Calculated properties

α-alumina [R3̄c], Ta_Al defect, charge -3, spin 1/2, about C1 symmetry, nucleus: Ta with 6 O at 2.10 to 2.24 Å, part of the defect and with the most spin
functional: DD-PBE0 on HSE06 geometries
remark: transition-metal guests' couplings missed their lab check; this charge is never the stable one; the orbital term is left out, and may be large; the isotropic part lacks core polarization
tantalum-181 axial hyperfine constant (A∥ − a)/2: -52.5 MHz

Ru(OH) on the Al/Ru-terminated (110) surface of RuAl
functional: rev-vdW-DF2
remark: this method missed its lab check
ΔEf (vs. Ru(s), H₂O(g), H₂(g)): 0.68 eV

amorphous SiO2 with 1.4 free OH per nm², etch step (*O)SiF3 + HF(g) + H2O(g) → *OH + H2O(g) + SiF4(g) (HF breaking the last Si-O back bond, with H2O as the proton's relay; once the site has reacted with 2 HF), at the Si that starts bonded to F at 1.56, F at 1.57, F at 1.58 and O at 1.59 Å, whose 1.59 Å bond breaks, 1.45 nm² cell
functional: r²SCAN+rVV10
remark: not checked against measurements; one patch of a glass that a learned potential made; one site of one small amorphous model; the surface is metastable, as it has a lower form
combined adsorption energy E_ads of both molecules in the pre-reaction complex (negative if favourable): -1.40 eV
energy of the separated products relative to the separated reactants: 0.00 eV
reaction energy before product desorption (relative to isolated reactants): -1.29 eV
product desorption energy (total for both gas molecules): 1.29 eV

bare TiO₂(101) (anatase), reaction Ta(NMe2)5 → Ta(NMe2)4* + NMe2* (dissociative adsorption), surface supercell of 1.16 nm²
functional: RPBE//r²SCAN+rVV10
remark: not checked against measurements
precursor-state adsorption energy before reaction (negative = bound): 1.80 eV
product energy referenced to the separated reactants: 0.64 eV
reaction energy for the lowest-energy site found, from separated reactants to product: 1.68 eV

monoclinic ZrO2 [P21/c], N on O's site next to N on O's site, charge -1, spin 1/2, on the O site with 4 Zr at a mean 2.21 Å and the O site with 4 Zr at a mean 2.21 Å, about Ci symmetry, nucleus: N with 4 Zr at 2.12 to 2.27 Å, part of the defect and with the most spin, mean of 2 alike
functional: r²SCAN on HSE06 geometries
remark: this charge is never the stable one
¹⁴N nuclear quadrupole coupling constant: 3.52 MHz
Voronoi spin population of the atom: 0.415 electrons

oxidation by aqueous H₂O₂ plus F⁻ anion of the Si-Si back bond of SiH₂-Si on an edge of an H-capped Si10 cluster ((100) model), nonconcerted oxidation, 3 additional explicit H₂O, 1 M preformed etchant complex
functional: B3LYP-D4/C-PCM
remark: this method missed its lab check
ΔG at 25 °C from the lower to the upper of the two points defining the ωB97M-V barrier: 101.4 kJ mol⁻¹

gaseous TeH(NMe2), name: (dimethylamido)hydridotellurium
functional: binary-encounter-Bethe (BEB) theory on G0W0 levels//ωB97X-D3(BJ)
remark: not checked against measurements
incident electron energy at maximum ionization cross section: 64 eV

the aqueous cleavage of the Si-Ge bond of Si(OSiH3)2(GeH3)-GeH3 (a cluster model of SiGe under its native oxide) by F⁻, 3 further explicit waters, etchant at 1 mol/L, associative path
functional: ωB97M-V/C-PCM//B3LYP-D4
remark: this method missed its lab check
G(TS1) − G(separated reactants) for Si–F formation at 25 °C: 28.2 kJ mol⁻¹

cleavage of the Si–N bond of the silicon nitride cluster model Si(OH)₃-NH₂ by H₃PO₄ in aqueous solution, 6 additional explicit water molecules, 1 M etchant, associative mechanism
functional: ωB97M-V/SMD//B3LYP-D4
remark: this method missed its lab check; ωB97M-V's Si-N barriers are far below those from measured etch rates
Gibbs energy of activation at 25 °C taken as the largest increase from the reactants or any preceding minimum: 26.8 kJ mol⁻¹
base-10 logarithm of the per-bond Eyring rate in s⁻¹ at 25 °C and an etchant concentration of 1 mol L⁻¹: 8.1

initially clean In₀.₅Ga₀.₅As(110) after adsorption of 5.5 Cl atoms per nm², cell area 1.46 nm²
functional: r²SCAN+rVV10
remark: a rebuilt layer, which a real surface needn't reach; the alloy is an ordered stand-in; this method missed its lab check on level shifts
valence band maximum of the slab's upper half relative to vacuum: -6.74 eV
vacuum-referenced CBM projected on the upper half of the slab: -5.41 eV

uncovered (111) face of silver, band of the antisymmetric C-H stretch of CH3 bonded to N (4 modes per cell) at the reacting site after the step SiMe3(NMe2) → SiMe3* + NMe2*, simulation cell of 1.2 nm²
functional: r²SCAN+rVV10
remark: such values missed their lab check in r2SCAN+rVV10; the product may have lower forms
intensity-weighted mean harmonic frequency: 2971 cm^-1
Morse-corrected vibrational frequency: 2830 cm^-1
ν̃_harm with H replaced by ²H: 2201 cm^-1

wurtzite GaN with Mg on 8.33% of the cation sites and Si on 8.33% of the cation sites, (0001) film at -2% biaxial strain, one quasi-random Ga40Mg4Si4N48 cell, uniform polarization reversal through the layered hexagonal structure
functional: DFT (LDA)
remark: not checked against measurements
barrier height for polarization switching: 650.2 meV per formula unit
energy difference between the reversed and initial states at fixed dopant positions: 2.1 meV per formula unit
spontaneous polarization Ps (half the switched charge along c): 146.0 μC/cm2

orthorhombic Sb2Se3 [Pnma], interstitial W
functional: r²SCAN+rVV10
remark: the spin is unsure; a lower state may be missing
number of unpaired electrons in the +6 charge state: 0.0
number of unpaired electrons in the +5 charge state: 1
number of unpaired electrons in the +4 charge state: 2
number of unpaired electrons in the +3 charge state: 3
number of unpaired electrons in the 0 charge state: 0.0
number of unpaired electrons in the -1 charge state: 1

gaseous FeCpMe(CO)2, name: dicarbonyl(cyclopentadienyl)(methyl)iron
functional: ωB97M-V//ωB97X-D3(BJ)
remark: not checked against measurements
IE_v: 7.57 eV
adiabatic ionisation potential (AIP): 7.23 eV
vertical electron detachment energy of the anion: 0.79 eV

lone Au adatom on F/Si(111) with every first-layer Si atom bearing one F
functional: DFT-PBEsol
remark: the same calculation in r2SCAN+rVV10 missed its lab check on metal adatoms; the adatom is metastable, as it's lower once it enters or rearranges the surface; an idealized termination
atomic adsorption energy with respect to the isolated atom (negative means binding): -1.465 eV

m-hafnium oxide, In_Hf–Ta_Hf pair, global-minimum configuration found for each charge state
functional: DFT-r2SCAN
remark: not checked against measurements
acceptor ionization energy (0/-): 4.07 eV
d(ET − EV)/dp, 0/-1 level: 22 meV/GPa
pressure coefficient of the depth of the (0/-1) charge transition level below the conduction band edge: -17 meV/GPa